Calculated properties

## Hf2GeTiO8 in P-4m2, on the lattice of Hf2ZrTiO8
PBE results
calculated direct gap E_g,dir: 1.099 eV

## Cd in R-3m
PBE results
remark: doubtful
Fermi-surface average of v_F: 14.05 10⁵ m/s

## TiV3O6 in R3, +0.5% biaxial strain in the (0001) plane
PBEsol results
total DOS at the Fermi energy: 0.586 states/eV per atom
spin polarisation of the electronic states near the Fermi level: 36.12 %
largest on-site spin moment: 1.230 μB
strain-induced change in total energy: 0.461 meV per atom
average in-plane stress (tensile positive): 1.467 GPa

## IrNi3Si8 in Cmmm
SCAN results
remark: doubtful: it includes the strain energy of another functional's geometry
ΔH_f: -0.41 eV/atom

## VNbCN in P4/mmm, +1.2% biaxial strain in the (001) plane
PET-OMAD-S (machine-learned potential) results
strain-induced change in total energy: 5.673 meV per atom
average in-plane stress (tensile positive): 7.585 GPa

## In4GaPAs4 in I4mm, +1.5% biaxial strain in the (001) plane
PBE results
a-axis lattice constant: 4.051 Å
lattice parameter c: 28.09 Å
density: 6.192 g/cm³
mean nearest-neighbor separation: 2.734 Å
shortest bond length from As to its first coordination sphere: 2.675 Å
longest center-to-vertex distance in the As coordination polyhedron: 2.995 Å

## platinum disulfide, sheet
LDA results
VBM depth below vacuum: 6.26 eV

## orthorhombic In3NSb2 in Immm, orthorhombic
PBE results
volume: 24.1 A^3/atom

## orthorhombic TiCo2RuSi8 in Pmmm, orthorhombic
LDA results
density of states N(E) averaged over approximately E_F ± 0.4 eV: 0.369 states/eV per atom

## trigonal TaWHfC3 in P3m1, trigonal
PBE results
remark: doubtful: it includes the strain energy of another functional's geometry
ΔH_f: -0.51 eV/atom

## cubic Ti3ScN4 in Pm-3m, cubic
rSCAN results
density of states N(E) averaged over approximately E_F ± 0.2 eV: 0.384 states/eV per atom

## hexagonal ReSSe in P6_3mc, hexagonal
optB88-vdW results
softest optical mode frequency at q = 0 (negative if unstable): 28.83 cm^-1